First-principles data

SiGe (No. 187), substitutional N impurity at the Ge site, under +0.8% of biaxial strain in the (0001) plane, 1 in 18 by DFT (r2SCAN) (remark: doubtful) → net spin moment of the cell 0.995 μB
HfMoN2O2 (C2/m), (110) surface, 7.5 Å film by DFT (r2SCAN) (remark: doubtful: the cells may differ in a second way, such as a distortion that only some of them made, so their differences needn't come from the stated change) → surface energy 0.45 J/m²
MnSb (manganese monoantimonide) (No. 194) by DFT (PBE) → density of states within about 0.4 eV of the Fermi level 0.625 states/eV per atom, spin polarisation near the Fermi level -17.17 %, largest spin moment on one atom 3.429 μB [measured: ordered moment = 3.3 μB (NiAs type, powder, for Mn, 293 K, magnetic form factor extrapolated to zero scattering vector, neutron diffraction)]
BiSc3SeTe5 (Cm) by PET-OMAD-S+D3(BJ) (machine-learned potential) → energy of formation -0.90 eV per atom
CrVO3 (R3c) by r²SCAN+rVV10 → density of states within about 0.4 eV of the Fermi level 0.263 states/eV per atom, spin polarisation near the Fermi level -100 %, largest spin moment on one atom 2.308 μB
B1 lead monoselenide by PW91 (remark: doubtful: it includes the strain energy of another functional's geometry) → energy of formation -0.56 eV per atom [measured: formation enthalpy = -100 kJ/mol (cubic, 298 K)]
Ca2CuO2Cl2 (CCOC) (No. 139), (100)-oriented surface, 3.8 Å film by DFT (LDA) → work function 5.66 eV
K3GaP2 (C2/c), (110) surface, 7.3 Å film by DFT (PBE) → surface energy 0.20 J/m²
Ta2WCN2 (Amm2), (010) surface, 8.8 Å film by vdW-DF → density of states within about 0.2 eV of the Fermi level 0.452 states/eV per atom
hcp technetium (10-10) (No. 194), 9.4 Å film by DFT (PBE) → work function 4.42 eV [measured: Tc (P63/mmc): work function = 4.88 eV (polycrystal)]
Ru2PtCoAl2 (110) (No. 99), 6.2 Å film by DFT (r2SCAN) → density of states within about 0.2 eV of the Fermi level 0.610 states/eV per atom, spin polarisation near the Fermi level -0.59 %, largest spin moment on one atom 1.953 μB
MgSn3O4 (Pmm2), sheet, 2 layers by r²SCAN+D3(BJ) (remark: doubtful) → ionization potential 5.05 eV
BaSrZr2O6 (No. 121) by mBJ → mean electron mass 0.80 electron masses
C11b niobium disilicide (No. 139) by PW91 → calculated band gap 0.00 eV [measured: NbSi2 (P6222): band gap = 0 eV (a metal, no gap)]
Bi2Te2S (No. 166) by r²SCAN+D4 → hole mass (harmonic mean over directions) 0.086 m_e
Al2AsP (No. 115), neutral vacancy on the P sublattice, 32-atom cell by DFT (PBE) → mean outward shift of the defect site's first shell of neighbours -0.182 Å, largest shift of a host atom 0.215 Å
Hf3ZrO8 (Pmm2), neutral O vacancy (site 6 of 6), 24-atom cell, from the pure elements by MACE-MPA-0+D3(BJ) (machine-learned potential) → defect formation energy 5.85 eV
MgMnO2 (No. 12), substitutional Fe impurity at the Mn site, 1 in 8 by PBEsol+U → net spin moment of the cell 1 μB, largest spin moment on one atom 4.595 μB
RbLiS (No. 129), substitutional Cl impurity at the S site, 1 in 8 by DFT (LDA) (remark: doubtful: it includes the strain energy of another functional's geometry) → substitution energy 0.54 eV
Ga5P2NAs2 (No. 6) by PET-OMat-S (machine-learned potential) → shear modulus (Hill average) 45.00 GPa, Young's modulus (Hill average) 112.2 GPa, highest zone-centre vibration of the computed cell 527.3 cm⁻¹, energy of mixing from Ga5P3As2 and Ga5N3As2 in the R3m structure 42.11 meV/atom
MgGeN2 (magnesium germanium nitride) (No. 156), under +1.6% of biaxial strain in the (0001) plane (on the ordered crystal's own axes) by DFT (PBEsol) → calculated gap between filled and empty levels 0.035 eV
GaBN2 (11-20) (No. 156), 5.7 Å film by vdW-DF-cx → ionization potential 5.20 eV
MgCdTe2 (P3m1), (11-20) surface, 4.5 Å film by HSE06@PBE → calculated smallest direct gap 3.387 eV
NaLiS2 (C2/m), (010) surface, 9.2 Å film by HSE06@PBE → calculated smallest direct gap 2.692 eV